Simulation summary

Calculations on the (010) surface of Hf2Mo3Si4 in P21/c (10.0 Å film) with rev-vdW-DF2 yield a mean density of states in a window of roughly ±0.2 eV centred on EF of 0.547 states/eV per atom.
Calculations on Se incorporated on the vanadium sublattice (Se_V) in CaV2O6 in C2/m (substituted fraction x = 1/6) with GW (G0W0@r2SCAN) (remark: doubtful) yield a computed width of the largest electronic gap close to EF of 1.889 eV.
With DFT (r2SCAN), we obtain for a neutral vacancy on the Al sublattice (VAl) in LiAgAl2Se4 in I-42m (40-atom host supercell) a M_tot per cell of 3 μB and a largest on-site spin moment of 0.240 μB.
With DFT-PBEsol, we obtain for a rocksalt ZrN(001) slab in Fm-3m (15.9 Å thin film) a mean density of states in a window of roughly ±0.2 eV centred on EF of 0.339 states/eV per atom.